When Ag$_{2}$CaIn$_{3}$ [Immm, No. 71] is calculated with r²SCAN, the unscreened Drude plasma energy is 4.98 eV, the smallest eigenvalue of the unscreened plasma frequency tensor is 4.17 eV, the first (lowest) plasmon energy is 11.04 eV, the negative of the ratio of the real to the imaginary part of the permittivity at 633 nm is 1.0, the solar energy absorption of an opaque layer is 26 % and the VLT (10 nm film) is 23 %.
When Ti4TaGe3 [I4/mcm] is calculated with r²SCAN, the unscreened Drude plasma energy is 2.59 eV, the smallest eigenvalue of the unscreened plasma frequency tensor is 1.83 eV, the first (lowest) plasmon energy is 19.05 eV, the solar energy absorption of an opaque layer is 47 %, the VLT (10 nm film) is 25 % and the hyperbolic spectral bandwidth Δ(ħω) is 0.00 eV.
When TbIr2Ge2 [P4/nmm] is calculated with r²SCAN, the unscreened Drude plasma energy is 4.01 eV, the smallest eigenvalue of the unscreened plasma frequency tensor is 2.23 eV, the first (lowest) plasmon energy is 19.11 eV, the negative of the ratio of the real to the imaginary part of the permittivity at 633 nm is 0.07, the solar energy absorption of an opaque layer is 45 % and the VLT (10 nm film) is 29 %.
When NbSbZr [Pnma, No. 62] is calculated with r²SCAN, the unscreened Drude plasma energy is 2.95 eV, the smallest eigenvalue of the unscreened plasma frequency tensor is 2.63 eV, the first (lowest) plasmon energy is 18.26 eV, the solar energy absorption of an opaque layer is 45 %, the VLT (10 nm film) is 23 % and the hyperbolic spectral bandwidth Δ(ħω) is 0.00 eV.
We ran r²SCAN on NaP$_{2}$Ru$_{2}$ [I4/mmm, No. 139] and found that its unscreened Drude plasma energy is 4.08 eV, its smallest eigenvalue of the unscreened plasma frequency tensor is 3.87 eV, its first (lowest) plasmon energy is 20.97 eV, its solar energy absorption of an opaque layer is 53 %, its VLT (10 nm film) is 30 % and its hyperbolic spectral bandwidth Δ(ħω) is 0.00 eV.
We ran r²SCAN on Nb12Au3Al [Pmmm] and found that its unscreened Drude plasma energy is 2.47 eV, its smallest eigenvalue of the unscreened plasma frequency tensor is 2.05 eV, its first (lowest) plasmon energy is 18.09 eV, its negative of the ratio of the real to the imaginary part of the permittivity at 633 nm is 0.26, its solar energy absorption of an opaque layer is 33 % and its VLT (10 nm film) is 15 %.
When Ca3Ni7Ga2 [R-3m] is calculated with r²SCAN, the unscreened Drude plasma energy is 2.98 eV, the smallest eigenvalue of the unscreened plasma frequency tensor is 2.36 eV, the first (lowest) plasmon energy is 9.74 eV, the negative of the ratio of the real to the imaginary part of the permittivity at 633 nm is 0.56, the solar energy absorption of an opaque layer is 37 % and the VLT (10 nm film) is 33 %.
When BaIn$_{2}$Pt$_{2}$ [P4/nmm, No. 129] is calculated with r²SCAN, the unscreened Drude plasma energy is 4.44 eV, the smallest eigenvalue of the unscreened plasma frequency tensor is 2.90 eV, the first (lowest) plasmon energy is 10.69 eV, the negative of the ratio of the real to the imaginary part of the permittivity at 633 nm is 0.72, the solar energy absorption of an opaque layer is 37 % and the VLT (10 nm film) is 38 %.
When Cu$_{4}$Ga$_{2}$Sc$_{3}$ [P$\bar{3}$m1, No. 164] is calculated with r²SCAN, the unscreened Drude plasma energy is 3.53 eV, the smallest eigenvalue of the unscreened plasma frequency tensor is 3.43 eV, the first (lowest) plasmon energy is 14.14 eV, the negative of the ratio of the real to the imaginary part of the permittivity at 633 nm is 0.18, the solar energy absorption of an opaque layer is 45 % and the VLT (10 nm film) is 30 %.
We ran r²SCAN on AuNb$_{3}$ [Pm$\bar{3}$n, No. 223] and found that its unscreened Drude plasma energy is 3.57 eV, its negative of the ratio of the real to the imaginary part of the permittivity at 633 nm is 0.23, its solar energy absorption of an opaque layer is 32 %, its VLT (10 nm film) is 14 % and its interband ε$_{2}$ averaged over 800–2500 nm is 70.
When InLaNi$_{2}$ [Pmma, No. 51] is calculated with r²SCAN, the unscreened Drude plasma energy is 3.60 eV, the smallest eigenvalue of the unscreened plasma frequency tensor is 3.26 eV, the first (lowest) plasmon energy is 12.11 eV, the negative of the ratio of the real to the imaginary part of the permittivity at 633 nm is 0.06, the solar energy absorption of an opaque layer is 39 % and the VLT (10 nm film) is 25 %.
When AgPd$_{3}$Te$_{6}$ [R3, No. 146] is calculated with r2SCAN+rVV10, the unscreened Drude plasma energy is 3.07 eV, the smallest eigenvalue of the unscreened plasma frequency tensor is 2.90 eV, the first (lowest) plasmon energy is 16.64 eV, the negative of the ratio of the real to the imaginary part of the permittivity at 633 nm is 0.40, the solar energy absorption of an opaque layer is 34 % and the VLT (10 nm film) is 23 %.
We ran r²SCAN on C$_{5}$OTi$_{6}$ [C2/m, No. 12] and found that its unscreened Drude plasma energy is 4.70 eV, its smallest eigenvalue of the unscreened plasma frequency tensor is 4.60 eV, its first (lowest) plasmon energy is 11.83 eV, its solar energy absorption of an opaque layer is 52 %, its VLT (10 nm film) is 34 % and its hyperbolic spectral bandwidth Δ(ħω) is 0.00 eV.
When Ga$_{3}$Ir$_{4}$MgSr$_{2}$ [P$\bar{4}$m2, No. 115] is calculated with r²SCAN, the unscreened Drude plasma energy is 3.30 eV, the smallest eigenvalue of the unscreened plasma frequency tensor is 2.64 eV, the first (lowest) plasmon energy is 13.40 eV, the solar energy absorption of an opaque layer is 43 %, the VLT (10 nm film) is 23 % and the hyperbolic spectral bandwidth Δ(ħω) is 0.00 eV.
We ran r²SCAN on CrNi$_{2}$Pd [P4/mmm, No. 123] and found that its unscreened Drude plasma energy is 3.96 eV, its smallest eigenvalue of the unscreened plasma frequency tensor is 3.02 eV, its negative of the ratio of the real to the imaginary part of the permittivity at 633 nm is 0.39, its solar energy absorption of an opaque layer is 30 %, its VLT (10 nm film) is 16 % and its hyperbolic spectral bandwidth Δ(ħω) is 0.00 eV.
We ran r²SCAN on Y2ScAl3 [P4/mmm] and found that its unscreened Drude plasma energy is 3.51 eV, its smallest eigenvalue of the unscreened plasma frequency tensor is 3.01 eV, its first (lowest) plasmon energy is 13.90 eV, its solar energy absorption of an opaque layer is 42 %, its VLT (10 nm film) is 17 % and its hyperbolic spectral bandwidth Δ(ħω) is 0.00 eV.